Simulation summary

beta-molybdenum disilicide [P6_222], Cl_i, each chemical potential set to the energy per atom of the pure element
functional: HSE06
remark: an unsure finite-size correction; a lower state may be missing; not checked against measurements
formation energy (E_F = E_g/2): 8.91 eV
energetically most favorable charge state, Fermi level halfway between VBM and CBM: 1 e
formation energy E_f of the defect with charge +1 for a Fermi level at the top of the valence band: 8.64 eV
formation energy E_f of the defect with charge -1 for a Fermi level at the top of the valence band: 9.23 eV

zinc-blende gallium antimonide, As_Ga, each chemical potential set to the energy per atom of the pure element
functional: r2SCAN+rVV10 with HSE06 band edges
remark: an unsure finite-size correction; not checked against measurements
formation energy (E_F = E_g/2): 1.80 eV
energetically most favorable charge state, Fermi level halfway between VBM and CBM: 0.00 e

alpha-stannous oxide [P4/nmm], Y_Sn, each chemical potential set to the energy per atom of the pure element
functional: HSE06
remark: an unsure finite-size correction; a hybrid suits this metal reservoir poorly; not checked against measurements
formation energy (E_F = E_g/2): -4.02 eV
energetically most favorable charge state, Fermi level halfway between VBM and CBM: 1 e
formation energy E_f of the defect with charge +1 for a Fermi level at the top of the valence band: -4.20 eV

triclinic HZO [P-1], Cu_Hf, atomically ordered alloy, each species in equilibrium with its pure elemental phase
functional: r2SCAN with HSE06 band edges
remark: not checked against measurements
formation energy (E_F = E_g/2): 9.77 eV
energetically most favorable charge state, Fermi level halfway between VBM and CBM: -2 e

c-indium(III) oxide, Na_In, at the 24d position, 6 × O at ⟨d⟩ = 2.19 Å, all Δμ = 0 relative to the elements
functional: r2SCAN with HSE06 band edges
remark: not checked against measurements
formation energy (E_F = E_g/2): 4.25 eV
energetically most favorable charge state, Fermi level halfway between VBM and CBM: 0.00 e

zinc-blende GeSi, Ag_i, each chemical potential set to the energy per atom of the pure element
functional: HSE06
remark: a lower state may be missing; not checked against measurements
formation energy (E_F = E_g/2): 2.42 eV
energetically most favorable charge state, Fermi level halfway between VBM and CBM: 1 e
formation energy E_f of the defect with charge +1 for a Fermi level at the top of the valence band: 1.88 eV
formation energy E_f of the defect with charge 0 for a Fermi level at the top of the valence band: 2.94 eV

alpha-gallium(III) oxide [R-3c], C_Ga, each chemical potential set to the energy per atom of the pure element
functional: r2SCAN with HSE06 band edges
remark: not checked against measurements
formation energy (E_F = E_g/2): 3.72 eV
energetically most favorable charge state, Fermi level halfway between VBM and CBM: 1 e

rhombohedral yttrium oxyfluoride, Mg_Y, each chemical potential set to the energy per atom of the pure element
functional: r2SCAN with HSE06 band edges
remark: not checked against measurements
formation energy (E_F = E_g/2): 3.98 eV
energetically most favorable charge state, Fermi level halfway between VBM and CBM: -1 e

monoclinic ScAl7N8 [Cm], In_Sc, atomically ordered alloy, each species in equilibrium with its pure elemental phase
functional: r2SCAN with HSE06 band edges
remark: not checked against measurements
formation energy (E_F = E_g/2): 3.56 eV
energetically most favorable charge state, Fermi level halfway between VBM and CBM: 0.00 e

wurtzite cadmium selenide [P6_3mc], P_Se, each chemical potential set to the energy per atom of the pure element
functional: HSE06
remark: a lower state may be missing; not checked against measurements
formation energy (E_F = E_g/2): 2.24 eV
energetically most favorable charge state, Fermi level halfway between VBM and CBM: -1 e
formation energy E_f of the defect with charge +3 for a Fermi level at the top of the valence band: 1.94 eV
formation energy E_f of the defect with charge +1 for a Fermi level at the top of the valence band: 2.25 eV
formation energy E_f of the defect with charge 0 for a Fermi level at the top of the valence band: 2.57 eV
formation energy E_f of the defect with charge -1 for a Fermi level at the top of the valence band: 3.03 eV

tetragonal zirconium orthosilicate [I4_1/amd], H_i, each chemical potential set to the energy per atom of the pure element
functional: rev-vdW-DF2 with HSE06 band edges
remark: a lower state may be missing; not checked against measurements
formation energy (E_F = E_g/2): 0.65 eV
energetically most favorable charge state, Fermi level halfway between VBM and CBM: 1 e

zinc-blende GaAs [F-43m], Mg on Ga's site, with the pure elements as reservoirs
functional: r2SCAN with HSE06 band edges
remark: not checked against measurements
formation energy (E_F = E_g/2): -0.02 eV
energetically most favorable charge state, Fermi level halfway between VBM and CBM: -1 e